Computed values

## L12 AuAg3 in Pm-3m, #221
PW91 results
bulk modulus: 98 GPa

## GaInAl2O6 in R3, #146
PBEsol results
bulk modulus: 206 GPa

## 1T-PtSSe, 2D form, 1-layer slab
LDA results
remark: doubtful
ionization potential: 6.53 eV

## PtS2 in P-3m1, #164, 2D form, 4L
PBE results
ionization potential: 5.31 eV

## CoMnBaAs2(100) in I-4m2, #119, film thickness 6.0 Å
PBE results
net moment: 0.73 μB per atom

## Al2GaLi3O6(100) in C2/m, #12, film thickness 4.3 Å
PBE0@PBE results
ionization potential: 6.24 eV

## Nb2C in P-3m1, #164
PBE results
lattice constant a: 3.132 Å
lattice constant c: 4.979 Å
density: 7.766 g/cm³
mean distance to the nearest neighbour: 2.194 Å
shortest distance between two atoms: 2.194 Å
lab value: a = 3.128, c = 4.974 Å (Mo2C type, pseudohexagonal), density = 7.85 g/cm³ (Mo2C type, x-ray)

## Nb2MgBa3O9 in P-3m1, #164, v_O× center (next to 2 Nb), 30-atom simulation cell
PBEsol results
remark: doubtful
net spin moment of the cell: 0.224 μB
largest spin moment on one atom: 0.028 μB

## VTiHfN3(11-20) in P3m1, #156, film thickness 9.2 Å
PBE results
remark: doubtful
work function: 3.25 eV

## Ge4Si(100) in C2/m, #12, hydrogen-terminated film, 11.5 Å thick
PBEsol results
ionization potential: 4.57 eV

## MoWGe2Si2(100) in C2/m, #12, film thickness 8.1 Å
PBE results
surface energy: 1.80 J/m²

## Co4NbTi in F-43m, #216, Ni_Co center, on 1 of 16 sublattice sites
r2SCAN+rVV10 results
remark: doubtful
net spin moment of the cell: 19.45 μB